Computed values

r2SCAN+rVV10 gives SiH₃ on α-cristobalite SiO₂(101) with 2.4 trimethylsiloxy and 2.4 OH groups per nm² (molecular adsorbate, areal density 0.61 nm⁻²) (remark: distant slab atoms move, so it may depend on the cell's size; one of several forms of this termination; at best metastable, as a reacted form is lower in r2SCAN+rVV10) a deformation energy of the surface of 0.08 eV, a deformation energy of the adsorbate of 0.00 eV, an interaction energy of the deformed adsorbate and surface of -0.26 eV, a nonlocal dispersion term of the adsorption energy of -0.23 eV, a zero-point energy change on adsorption of 0.06 eV and a highest harmonic wavenumber of the adsorbate of 2258 cm-1. r2SCAN+rVV10 gives PCl₃ on the 2×1 reconstructed Si(100) surface terminated by one Cl per dimer atom (molecular adsorbate, areal density 0.85 nm⁻²) a deformation energy of the surface of 0.00 eV, a deformation energy of the adsorbate of 0.00 eV, an interaction energy of the deformed adsorbate and surface of -0.30 eV, a nonlocal dispersion term of the adsorption energy of -0.21 eV, a zero-point energy change on adsorption of 0.01 eV and a highest harmonic wavenumber of the adsorbate of 496 cm-1. r2SCAN+rVV10 predicts that atomic Br adsorbed on Ir(111), with a quarter layer of O in fcc hollows (2×2) (0.98/nm² coverage) has a deformation energy of the surface of 0.06 eV, an interaction energy of the deformed adsorbate and surface of -2.86 eV, a nonlocal dispersion term of the adsorption energy of -0.25 eV, a zero-point energy change on adsorption of 0.02 eV and a highest harmonic wavenumber of the adsorbate of 229 cm-1. r2SCAN+rVV10 gives CO on 1 ML OH-capped 4H-SiC(0001) (one OH atop each top Si) (molecular adsorbate, areal density 1.02 nm⁻²) (remark: an idealized termination) a deformation energy of the surface of 0.01 eV, a deformation energy of the adsorbate of 0.00 eV, an interaction energy of the deformed adsorbate and surface of -0.15 eV, a nonlocal dispersion term of the adsorption energy of -0.09 eV, a zero-point energy change on adsorption of 0.02 eV and a highest harmonic wavenumber of the adsorbate of 2190 cm-1. r2SCAN+rVV10 gives CF2 adsorbed on bare θ-TaN(0001), ending in Ta (coverage 1.12 per nm², intact) (remark: the surface is metastable, as it has a lower form; at best metastable, as a reacted form is lower in r2SCAN+rVV10) a deformation energy of the surface of 0.15 eV, a deformation energy of the adsorbate of 0.92 eV, an interaction energy of the deformed adsorbate and surface of -4.46 eV, a nonlocal dispersion term of the adsorption energy of -0.25 eV, a zero-point energy change on adsorption of 0.02 eV and a highest harmonic wavenumber of the adsorbate of 714 cm-1. r2SCAN+rVV10 predicts that Hf(NEt2)4 adsorbed on bare TiN(100) (molecular adsorbate, areal density 0.56 nm⁻²) has a deformation energy of the surface of 0.47 eV, a deformation energy of the adsorbate of 1.97 eV, an interaction energy of the deformed adsorbate and surface of -4.19 eV and a nonlocal dispersion term of the adsorption energy of -1.60 eV. r2SCAN+rVV10 predicts that amorphous HfO₂ bearing 6.7 OH per nm², with adsorbed Cl₂ (molecular adsorbate, areal density 0.84 nm⁻²) (remark: one small patch, and a learned potential made the glass) has a deformation energy of the surface of 0.12 eV, a deformation energy of the adsorbate of 0.11 eV, an interaction energy of the deformed adsorbate and surface of -0.91 eV, a nonlocal dispersion term of the adsorption energy of -0.27 eV, a zero-point energy change on adsorption of 0.02 eV and a highest harmonic wavenumber of the adsorbate of 381 cm-1. r2SCAN+rVV10 predicts that the Pt(PF₃)₄ adsorption complex on clean Cu(111) (molecular adsorbate, areal density 1.14 nm⁻²) (remark: at best metastable, as a reacted form is lower in r2SCAN+rVV10) has a deformation energy of the surface of 0.10 eV, a deformation energy of the adsorbate of 3.32 eV, an interaction energy of the deformed adsorbate and surface of -4.30 eV and a nonlocal dispersion term of the adsorption energy of -1.09 eV. r2SCAN+rVV10 gives atomic H adsorbed on Ge(100)-(2×1), with one SH and one H on each dimer, and every SH on the same side of the row (coverage 0.78 per nm²) (remark: a bond of the surface opens) a deformation energy of the surface of 1.61 eV, an interaction energy of the deformed adsorbate and surface of -3.14 eV, a nonlocal dispersion term of the adsorption energy of -0.05 eV, a zero-point energy change on adsorption of 0.20 eV and a highest harmonic wavenumber of the adsorbate of 2045 cm-1. r2SCAN+rVV10 predicts that MeOH adsorbed on W(110), with half a layer of O in threefold hollows (2×1) (molecular adsorbate, areal density 0.88 nm⁻²) has a deformation energy of the surface of 0.22 eV, a deformation energy of the adsorbate of 0.04 eV, an interaction energy of the deformed adsorbate and surface of -1.21 eV, a nonlocal dispersion term of the adsorption energy of -0.26 eV, a zero-point energy change on adsorption of 0.07 eV and a highest harmonic wavenumber of the adsorbate of 3566 cm-1. r2SCAN+rVV10 gives SiH₂Cl₂ adsorbed on the clean C54 TiSi₂(001) surface (molecular adsorbate, areal density 0.64 nm⁻²) (remark: the thin slab distorts; the surface is metastable, as it has a lower form; at best metastable, as a reacted form is lower in r2SCAN+rVV10) a deformation energy of the surface of 0.45 eV, a deformation energy of the adsorbate of 2.03 eV, an interaction energy of the deformed adsorbate and surface of -3.78 eV, a nonlocal dispersion term of the adsorption energy of -0.34 eV, a zero-point energy change on adsorption of -0.06 eV and a highest harmonic wavenumber of the adsorbate of 1416 cm-1. r2SCAN+rVV10 predicts that the HF/GaAs(110) adsorption system with a bare substrate (molecular adsorbate, areal density 0.74 nm⁻²) has a deformation energy of the surface of 0.08 eV, a deformation energy of the adsorbate of 0.04 eV, an interaction energy of the deformed adsorbate and surface of -0.69 eV, a nonlocal dispersion term of the adsorption energy of -0.08 eV, a zero-point energy change on adsorption of 0.04 eV and a highest harmonic wavenumber of the adsorbate of 3196 cm-1. r2SCAN+rVV10 gives NH3 adsorbed on bare In0.5Ga0.5As(110) (coverage 0.69 per nm², intact) (remark: the alloy is an ordered stand-in) a deformation energy of the surface of 0.17 eV, a deformation energy of the adsorbate of 0.01 eV, an interaction energy of the deformed adsorbate and surface of -1.47 eV, a nonlocal dispersion term of the adsorption energy of -0.13 eV, a zero-point energy change on adsorption of 0.12 eV and a highest harmonic wavenumber of the adsorbate of 3537 cm-1. r2SCAN+rVV10 predicts that RuCp2 adsorbed on bare Ni(111) (molecular adsorbate, areal density 1.20 nm⁻²) (remark: at best metastable, as a reacted form is lower in r2SCAN+rVV10) has a deformation energy of the surface of 0.03 eV, a deformation energy of the adsorbate of 0.01 eV, an interaction energy of the deformed adsorbate and surface of -0.93 eV and a nonlocal dispersion term of the adsorption energy of -0.60 eV. r2SCAN+rVV10 gives HNMe2 adsorbed on bare NiSi(010), in the setting Pnma, whose b is the shortest axis (molecular adsorbate, areal density 0.89 nm⁻²) (remark: the thin slab distorts; the surface is metastable, as it has a lower form) a deformation energy of the surface of 0.04 eV, a deformation energy of the adsorbate of 0.06 eV, an interaction energy of the deformed adsorbate and surface of -1.87 eV and a nonlocal dispersion term of the adsorption energy of -0.34 eV. r2SCAN+rVV10 gives SiH2(NMe2)2 adsorbed on β-Si3N4(0001) with 6.0 NH2 and 6.0 NH per nm² (molecular adsorbate, areal density 0.67 nm⁻²) a deformation energy of the surface of 0.01 eV, a deformation energy of the adsorbate of 0.04 eV, an interaction energy of the deformed adsorbate and surface of -0.60 eV and a nonlocal dispersion term of the adsorption energy of -0.40 eV. r2SCAN+rVV10 predicts that Ti(OMe)4 adsorbed on bare α-Al2O3(0001) (coverage 0.73 per nm², intact) has a deformation energy of the surface of 1.55 eV, a deformation energy of the adsorbate of 3.45 eV, an interaction energy of the deformed adsorbate and surface of -10.47 eV and a nonlocal dispersion term of the adsorption energy of -0.71 eV. r2SCAN+rVV10 gives Cl2 adsorbed on a free monolayer of h-BN (coverage 0.74 per nm², intact) a deformation energy of the surface of 0.01 eV, a deformation energy of the adsorbate of 0.01 eV, an interaction energy of the deformed adsorbate and surface of -0.28 eV, a nonlocal dispersion term of the adsorption energy of -0.11 eV, a zero-point energy change on adsorption of 0.01 eV and a highest harmonic wavenumber of the adsorbate of 490 cm-1. r2SCAN+rVV10 predicts that the TiBr₄/NiAl(110) adsorption system with a bare substrate (molecular adsorbate, areal density 1.08 nm⁻²) has a deformation energy of the surface of 0.18 eV, a deformation energy of the adsorbate of 2.94 eV, an interaction energy of the deformed adsorbate and surface of -5.00 eV, a nonlocal dispersion term of the adsorption energy of -0.68 eV, a zero-point energy change on adsorption of 0.00 eV and a highest harmonic wavenumber of the adsorbate of 311 cm-1. r2SCAN+rVV10 predicts that PH3 adsorbed on hydroxylated wurtzite ZnO(10-10), with 3.0 terminal OH, 3.0 bridging OH and 3.0 H2O per nm² (coverage 0.75 per nm², intact) has a deformation energy of the surface of 0.02 eV, a deformation energy of the adsorbate of 0.00 eV, an interaction energy of the deformed adsorbate and surface of -0.36 eV, a nonlocal dispersion term of the adsorption energy of -0.16 eV, a zero-point energy change on adsorption of 0.04 eV and a highest harmonic wavenumber of the adsorbate of 2428 cm-1. r2SCAN+rVV10 predicts that the HfBr₄/RuO₂(110) adsorption system with a bare substrate (molecular adsorbate, areal density 0.85 nm⁻²) (remark: partly dissociated, with a bond stretched by over 18%; the slab's magnetism is unchecked; the slab's magnetism is probably much exaggerated; at best metastable, as a reacted form is lower in r2SCAN+rVV10) has a deformation energy of the surface of 1.01 eV, a deformation energy of the adsorbate of 3.39 eV, an interaction energy of the deformed adsorbate and surface of -7.76 eV, a nonlocal dispersion term of the adsorption energy of -0.77 eV, a zero-point energy change on adsorption of 0.01 eV and a highest harmonic wavenumber of the adsorbate of 241 cm-1. r2SCAN+rVV10 predicts that PhSH adsorbed on bare α-MoO3(010) (molecular adsorbate, areal density 0.77 nm⁻²) (remark: the gap nearly closes, so it's sensitive to the cell and method) has a deformation energy of the surface of 0.02 eV, a deformation energy of the adsorbate of 0.01 eV, an interaction energy of the deformed adsorbate and surface of -0.54 eV and a nonlocal dispersion term of the adsorption energy of -0.31 eV. r2SCAN+rVV10 predicts that the BCl₃/AlN(101̄0) adsorption system with a bare substrate (molecular adsorbate, areal density 1.08 nm⁻²) (remark: at best metastable, as a reacted form is lower in r2SCAN+rVV10) has a deformation energy of the surface of 0.05 eV, a deformation energy of the adsorbate of 0.07 eV, an interaction energy of the deformed adsorbate and surface of -0.87 eV, a nonlocal dispersion term of the adsorption energy of -0.33 eV, a zero-point energy change on adsorption of 0.01 eV and a highest harmonic wavenumber of the adsorbate of 976 cm-1. r2SCAN+rVV10 gives the H₂S adsorption complex on clean Pd(111) (molecular adsorbate, areal density 0.95 nm⁻²) a deformation energy of the surface of 0.02 eV, a deformation energy of the adsorbate of 0.00 eV, an interaction energy of the deformed adsorbate and surface of -1.11 eV, a nonlocal dispersion term of the adsorption energy of -0.23 eV, a zero-point energy change on adsorption of 0.06 eV and a highest harmonic wavenumber of the adsorbate of 2579 cm-1. r2SCAN+rVV10 gives a substrate-free MoS₂ monolayer with sulfur vacancies on 1/16 of its top-face S sites and adsorbed NH₂ (molecular adsorbate, areal density 0.72 nm⁻²) a deformation energy of the surface of 0.34 eV, a deformation energy of the adsorbate of 0.01 eV, an interaction energy of the deformed adsorbate and surface of -3.55 eV, a nonlocal dispersion term of the adsorption energy of -0.20 eV, a zero-point energy change on adsorption of 0.22 eV and a highest harmonic wavenumber of the adsorbate of 3446 cm-1. r2SCAN+rVV10 predicts that SO2 adsorbed on bare Co(0001) (coverage 1.19 per nm², intact) has a deformation energy of the surface of 0.21 eV, a deformation energy of the adsorbate of 1.30 eV, an interaction energy of the deformed adsorbate and surface of -3.33 eV, a nonlocal dispersion term of the adsorption energy of -0.33 eV, a zero-point energy change on adsorption of 0.01 eV and a highest harmonic wavenumber of the adsorbate of 925 cm-1. r2SCAN+rVV10 gives CO on fluorinated cubic bixbyite In₂O₃(111) with F_br at 3.4 nm⁻² (molecular adsorbate, areal density 0.56 nm⁻²) (remark: a bond of the surface opens) a deformation energy of the surface of 2.39 eV, a deformation energy of the adsorbate of 0.64 eV, an interaction energy of the deformed adsorbate and surface of -3.55 eV, a nonlocal dispersion term of the adsorption energy of -0.20 eV, a zero-point energy change on adsorption of 0.11 eV and a highest harmonic wavenumber of the adsorbate of 1521 cm-1. r2SCAN+rVV10 predicts that SnCl4 adsorbed on bare CoSi2(111), ending in a Si-Co-Si trilayer (coverage 0.91 per nm², intact) (remark: partly dissociated, with a bond stretched by over 18%; at best metastable, as a reacted form is lower in r2SCAN+rVV10) has a deformation energy of the surface of 0.36 eV, a deformation energy of the adsorbate of 3.11 eV, an interaction energy of the deformed adsorbate and surface of -5.30 eV, a nonlocal dispersion term of the adsorption energy of -0.55 eV, a zero-point energy change on adsorption of -0.01 eV and a highest harmonic wavenumber of the adsorbate of 376 cm-1. r2SCAN+rVV10 gives the HF adsorption complex on clean Re(0001) (molecular adsorbate, areal density 0.95 nm⁻²) a deformation energy of the surface of 0.01 eV, a deformation energy of the adsorbate of 0.02 eV, an interaction energy of the deformed adsorbate and surface of -0.36 eV, a nonlocal dispersion term of the adsorption energy of -0.11 eV, a zero-point energy change on adsorption of 0.03 eV and a highest harmonic wavenumber of the adsorbate of 3594 cm-1. r2SCAN+rVV10 predicts that Ru(EtCp)2 adsorbed on hydroxylated monoclinic ZrO2(-111), with 4.5 bridging OH per nm² (molecular adsorbate, areal density 0.75 nm⁻²) has a deformation energy of the surface of 0.06 eV, a deformation energy of the adsorbate of 0.03 eV, an interaction energy of the deformed adsorbate and surface of -1.14 eV and a nonlocal dispersion term of the adsorption energy of -0.67 eV. r2SCAN+rVV10 predicts that AlMe2Cl adsorbed on bare rutile GeO2(110) (molecular adsorbate, areal density 0.93 nm⁻²) (remark: at best metastable, as a reacted form is lower in r2SCAN+rVV10) has a deformation energy of the surface of 0.93 eV, a deformation energy of the adsorbate of 1.06 eV, an interaction energy of the deformed adsorbate and surface of -4.35 eV and a nonlocal dispersion term of the adsorption energy of -0.42 eV. r2SCAN+rVV10 gives OH adsorbed on chlorinated rutile TiO2(110), with 2.6 terminal Cl and 2.6 bridging Cl per nm² (coverage 0.87 per nm², intact) (remark: a bond of the surface opens) a deformation energy of the surface of 3.72 eV, a deformation energy of the adsorbate of 0.00 eV, an interaction energy of the deformed adsorbate and surface of -6.11 eV, a nonlocal dispersion term of the adsorption energy of -0.17 eV, a zero-point energy change on adsorption of 0.15 eV and a highest harmonic wavenumber of the adsorbate of 3552 cm-1.